Simulation summary

crystal  space group  case  functional  remark  Q (V_Ru mechanism, equilibrium, Ru-rich, from the most stable site) [eV]  activation energy for Ru-vacancy-mediated diffusion at equilibrium under Ti-rich conditions, referenced to the most stable site [eV]
RuTi  No. 221  Re solute, rich limits set by the pure elements or spontaneous vacancies, ignoring other compounds  RPBE on r2SCAN geometries  the same calculation in r2SCAN missed its lab check  6.80  5.32